Simulation summary

- Gd-doped polar orthorhombic ZrO2 (Pca2₁) with Gd on 6.25% of cation sites and charge-compensating vacancies on 1.56% of O sites, epitaxially strained to the (111) plane of the polar phase at -1% biaxial strain, in its own lowest-energy orientation, single Zr30Gd2O63 SQS: r2SCAN+rVV10 effective coordination number of Gd 7.0, average length of bonds to Gd 2.321 Å, effective coordination number of Zr 6.6, average length of bonds to Zr 2.138 Å, effective coordination number of O 3.4, average length of bonds to O 2.143 Å
- Gd-doped polar orthorhombic Hf0.5Zr0.5O2 (Pca2₁) with Gd on 6.25% of cation sites and charge-compensating vacancies on 1.56% of O sites, (001) film, εxx = εyy = +3%, single SQS cell (Hf15Zr15Gd2O63): r2SCAN+rVV10 effective coordination number of Gd 6.4, average length of bonds to Gd 2.320 Å, effective coordination number of Hf 6.4, average length of bonds to Hf 2.142 Å, effective coordination number of Zr 6.2, average length of bonds to Zr 2.150 Å